Calculated properties

LuNi4As2 (P42/mnm), r2SCAN structure by PBEsol + Boltzmann transport with a constant mean free path (remark: not checked against measurements) → transverse orbital magnetoresistance Δρ/ρ (averaged over three axes, with field times mean free path at 100 T nm) 3.3 %, transverse orbital magnetoresistance Δρ/ρ (averaged over three axes, with field times mean free path at 1000 T nm) 58 %, longitudinal orbital magnetoresistance Δρ/ρ (averaged over three axes, with field times mean free path at 100 T nm) 1.6 %, longitudinal orbital magnetoresistance Δρ/ρ (averaged over three axes, with field times mean free path at 1000 T nm) 22 %
TiIrSi (Pnma, no. 62), r2SCAN-optimized geometry with lattice parameters b < a < c by PBEsol + Boltzmann transport with a constant mean free path (remark: not checked against measurements) → transverse orbital magnetoresistance Δρ/ρ (averaged over three axes, with field times mean free path at 100 T nm) 1.1 %, transverse orbital magnetoresistance Δρ/ρ (averaged over three axes, with field times mean free path at 1000 T nm) 40 %, longitudinal orbital magnetoresistance Δρ/ρ (averaged over three axes, with field times mean free path at 100 T nm) 0.70 %, longitudinal orbital magnetoresistance Δρ/ρ (averaged over three axes, with field times mean free path at 1000 T nm) 20 %
SrAu3Ge (P4/nmm, no. 129), structure optimized with r2SCAN by r2SCAN+SOC + Boltzmann transport with a constant mean free path (remark: not checked against measurements) → transverse orbital magnetoresistance Δρ/ρ (averaged over three axes, with field times mean free path at 100 T nm) 2.6 %, transverse orbital magnetoresistance Δρ/ρ (averaged over three axes, with field times mean free path at 1000 T nm) 75 %, longitudinal orbital magnetoresistance Δρ/ρ (averaged over three axes, with field times mean free path at 100 T nm) 0.94 %, longitudinal orbital magnetoresistance Δρ/ρ (averaged over three axes, with field times mean free path at 1000 T nm) 20 %
CaPd2As2 (I4/mmm, no. 139), structure optimized with r2SCAN by r2SCAN+SOC + Boltzmann transport with a constant mean free path (remark: not checked against measurements) → transverse orbital magnetoresistance Δρ/ρ (averaged over three axes, with field times mean free path at 100 T nm) 0.47 %, transverse orbital magnetoresistance Δρ/ρ (averaged over three axes, with field times mean free path at 1000 T nm) 19 %, longitudinal orbital magnetoresistance Δρ/ρ (averaged over three axes, with field times mean free path at 100 T nm) 0.20 %, longitudinal orbital magnetoresistance Δρ/ρ (averaged over three axes, with field times mean free path at 1000 T nm) 9.3 %
YNi2Ge2 (I4/mmm, no. 139), structure optimized with r2SCAN by PBEsol + Boltzmann transport with a constant mean free path (remark: not checked against measurements) → transverse orbital magnetoresistance Δρ/ρ (averaged over three axes, with field times mean free path at 100 T nm) 0.92 %, transverse orbital magnetoresistance Δρ/ρ (averaged over three axes, with field times mean free path at 1000 T nm) 21 %, longitudinal orbital magnetoresistance Δρ/ρ (averaged over three axes, with field times mean free path at 100 T nm) 0.45 %, longitudinal orbital magnetoresistance Δρ/ρ (averaged over three axes, with field times mean free path at 1000 T nm) 9.5 %
Ca5Ag3 (I4/mcm, no. 140), structure optimized with r2SCAN by PBEsol + Boltzmann transport with a constant mean free path (remark: not checked against measurements) → transverse orbital magnetoresistance Δρ/ρ (averaged over three axes, with field times mean free path at 100 T nm) 7.7 %, transverse orbital magnetoresistance Δρ/ρ (averaged over three axes, with field times mean free path at 1000 T nm) 130 %, longitudinal orbital magnetoresistance Δρ/ρ (averaged over three axes, with field times mean free path at 100 T nm) 4.7 %, longitudinal orbital magnetoresistance Δρ/ρ (averaged over three axes, with field times mean free path at 1000 T nm) 50 %
Zr3Al3C5 (P63/mmc, no. 194), structure optimized with r2SCAN by r2SCAN + Boltzmann transport with a constant mean free path (remark: not checked against measurements) → transverse orbital magnetoresistance Δρ/ρ (averaged over three axes, with field times mean free path at 100 T nm) 0.77 %, transverse orbital magnetoresistance Δρ/ρ (averaged over three axes, with field times mean free path at 1000 T nm) 46 %, longitudinal orbital magnetoresistance Δρ/ρ (averaged over three axes, with field times mean free path at 100 T nm) 0.020 %, longitudinal orbital magnetoresistance Δρ/ρ (averaged over three axes, with field times mean free path at 1000 T nm) 0.77 %
YPdIn (P-62m, no. 189), structure optimized with r2SCAN by r2SCAN + Boltzmann transport with a constant mean free path (remark: not checked against measurements) → transverse orbital magnetoresistance Δρ/ρ (averaged over three axes, with field times mean free path at 100 T nm) 3.3 %, transverse orbital magnetoresistance Δρ/ρ (averaged over three axes, with field times mean free path at 1000 T nm) 60 %, longitudinal orbital magnetoresistance Δρ/ρ (averaged over three axes, with field times mean free path at 100 T nm) 1.5 %, longitudinal orbital magnetoresistance Δρ/ρ (averaged over three axes, with field times mean free path at 1000 T nm) 21 %
BaSn3 (P63/mmc, no. 194), structure optimized with r2SCAN by r2SCAN+SOC + Boltzmann transport with a constant mean free path (remark: not checked against measurements) → transverse orbital magnetoresistance Δρ/ρ (averaged over three axes, with field times mean free path at 100 T nm) 2.2 %, transverse orbital magnetoresistance Δρ/ρ (averaged over three axes, with field times mean free path at 1000 T nm) 54 %, longitudinal orbital magnetoresistance Δρ/ρ (averaged over three axes, with field times mean free path at 100 T nm) 1.2 %, longitudinal orbital magnetoresistance Δρ/ρ (averaged over three axes, with field times mean free path at 1000 T nm) 23 %
Rh2Si (Pnma, no. 62), r2SCAN-optimized geometry with lattice parameters b < a < c by r2SCAN+SOC + Boltzmann transport with a constant mean free path (remark: not checked against measurements) → transverse orbital magnetoresistance Δρ/ρ (averaged over three axes, with field times mean free path at 100 T nm) 3.1 %, transverse orbital magnetoresistance Δρ/ρ (averaged over three axes, with field times mean free path at 1000 T nm) 73 %, longitudinal orbital magnetoresistance Δρ/ρ (averaged over three axes, with field times mean free path at 100 T nm) 1.0 %, longitudinal orbital magnetoresistance Δρ/ρ (averaged over three axes, with field times mean free path at 1000 T nm) 20 %
BaAu5 (P6/mmm), r2SCAN structure by LAK + Boltzmann transport with a constant mean free path (remark: not checked against measurements) → transverse orbital magnetoresistance Δρ/ρ (averaged over three axes, with field times mean free path at 100 T nm) 3.2 %, transverse orbital magnetoresistance Δρ/ρ (averaged over three axes, with field times mean free path at 1000 T nm) 68 %, longitudinal orbital magnetoresistance Δρ/ρ (averaged over three axes, with field times mean free path at 100 T nm) 1.6 %, longitudinal orbital magnetoresistance Δρ/ρ (averaged over three axes, with field times mean free path at 1000 T nm) 27 %
vanadium aluminum carbide MAX phase, structure optimized with r2SCAN by PBEsol + Boltzmann transport with a constant mean free path (remark: not checked against measurements) → transverse orbital magnetoresistance Δρ/ρ (averaged over three axes, with field times mean free path at 100 T nm) 0.86 %, transverse orbital magnetoresistance Δρ/ρ (averaged over three axes, with field times mean free path at 1000 T nm) 26 %, longitudinal orbital magnetoresistance Δρ/ρ (averaged over three axes, with field times mean free path at 100 T nm) 0.46 %, longitudinal orbital magnetoresistance Δρ/ρ (averaged over three axes, with field times mean free path at 1000 T nm) 12 %